First-principles data

Within MACE-MPA-0 (machine-learned potential), CdMg2ZnO4 (Pm) is found to have a modulus of rigidity (Hill average) of 32.63 GPa, a VRH Young's modulus of 88.41 GPa, a highest zone-center phonon frequency of the computed cell of 547.8 1/cm, a ΔH_mix relative to CdZn3O4 (Pm) and CdMg3O4 (Pm) of -3.933 meV atom⁻¹, a ν_H of 0.354 and a v_L (polycrystal) of 5.656 km/s.
Within revPBE+D3(BJ), AgTeSe2 (I4/mmm, no. 139) is found to have a θ_D from elastic constants of 238.2 K.
ZrTi3S4O4 (Cm, no. 8) was studied in DFT-PBEsol, where its formation energy per atom equals -2.2 eV/atom.
Within DFT-PBEsol, the (001) surface of LaMnSi2 (Cmcm) (4.0 Å film) is found to have a total magnetic moment per atom of 0.9 μB/atom.